| Crystal | Space group | Method | Result |
|---|---|---|---|
| Ti2NiPdAu2Al2 | P-4m2 | r²SCAN | spectral position of the reflectivity minimum 650 nm; reflectance at the dip 41 % |
| Zr3Ir2Cu | Cmmm | r²SCAN | density of states at the Fermi level with spin-orbit coupling 0.62 per eV per atom; cohesive energy with SOC 6.22 eV per atom |
| TbAl4 | Imma | r²SCAN | E_form -0.38 eV per atom |
| Cs2Sc2TeSe3 | P3m1 | r2SCAN+rVV10 | in-plane (ab) electron effective mass 0.58 m₀; me* along c 0.91 m₀ |
| K3InCl6 | P21/c | r2SCAN+rVV10 | second-order elastic constant C11 37.0 GPa; second-order elastic constant C12 17.3 GPa; second-order elastic constant C13 13.0 GPa; second-order elastic constant C22 31.9 GPa; second-order elastic constant C23 14.8 GPa; second-order elastic constant C33 34.9 GPa |
| La2TaIr3Si4 | P-4m2 | r²SCAN | per-atom electron population of the occupied Ir(5d) states 8.0; iridium 5d band centre (filled states only, Fermi level at zero) -3.14 eV; per-atom electron population of the occupied Si(3p) states 2.8; silicon 3p band centre (filled states only, Fermi level at zero) -3.67 eV |
| Na2Al2SnS6 | C2/m | r²SCAN | r2SCAN band gap before spin-orbit correction 2.13 eV |
| C15H16O5 | P-1 | r2SCAN+rVV10 | splitting of the top two valence bands 0.00 eV |
| ZrMo2Al4 | I4/mmm | r²SCAN | Zr 4d contribution to N(EF) in states per eV per Zr atom 0.97; Mo 4d contribution to N(EF) in states per eV per Mo atom 0.75; Al 3p contribution to N(EF) in states per eV per Al atom 0.12 |
| Ac2SeSF2 | P-3m1 | r²SCAN | distance to the convex hull 7 meV/atom; E_coh per atom 5.84 eV per atom; density ρ 7.45 g cm⁻³; formation enthalpy with spin-orbit coupling -3.455 eV per atom |
| Hf6NiBi2 | P-62m | r²SCAN | first-neighbor distance r(Hf–Ni) 2.59 Å; first-neighbor distance r(Hf–Bi) 3.02 Å |
| Ag2PTeSe4 | P1 | r2SCAN+rVV10 | G 11.7 GPa; elastic modulus 31.2 GPa; ν 0.33; density ρ 5.77 g cm⁻³; K 28.2 GPa; universal anisotropy 2.0 |
| PtAg4Zn5 | P4/mmm | r²SCAN | unscreened Drude plasma energy 8.09 eV; minimum unscreened ħω_p over polarizations 7.90 eV; Q_LSP (−ε′/ε″) at 633 nm 1.4; absorptance averaged over the solar spectrum in the opaque limit 21 %; visible light transmittance of a 10 nm film 35 %; hyperbolic bandwidth 0.00 eV |
| KLiNpTe3 | P2_1/m | r2SCAN+rVV10 | abs(CQ) for Li 0.028 MHz; position of the highest-frequency peak in the lithium NQR spectrum 0.016 MHz |
| LaNiRh2Ga4 | R-3m | r²SCAN | theoretical band-gap energy 0.00 eV |
| C20H10O2 | C2/c | r2SCAN+rVV10 | Bader volume averaged over C sites 10.1 Å3; Bader volume averaged over H sites 6.9 Å3; Bader volume averaged over O sites 13.5 Å3 |